Computed values

1. activated complex through which RuOF4 and AlI3 exchange ligands in the gas phase to form RuOF3I and AlFI2, spin multiplicity 1, reaction step 2/2: ωB97X-D3(BJ) interatomic distance R(Ru-F) for the bond cleaved during the reaction 2.17 Å, MBO of the Ru–F bond that breaks in the reaction 0.36, interatomic distance R(Al-I) for the bond cleaved during the reaction 2.79 Å, MBO of the Al–I bond that breaks in the reaction 0.41, separation of the ruthenium and iodine atoms between which the reaction forms a bond 2.62 Å, Ru-I Mayer bond order (bond formed by the reaction) 1.02
2. gas-phase TS for protolytic formation of RuO(CH3O)F3 from RuOF4 and CH3OH with release of HF, on the singlet potential energy surface: ωB97X-D3(BJ) r(Ru–F) for the bond being broken 2.13 Å, Ru–F Mayer BO (bond being broken) 0.47, r(H–O) for the bond being broken 1.18 Å, H–O Mayer BO (bond being broken) 0.50, d(Ru–O) of the forming bond 2.01 Å, MBO of the forming Ru–O bond 0.67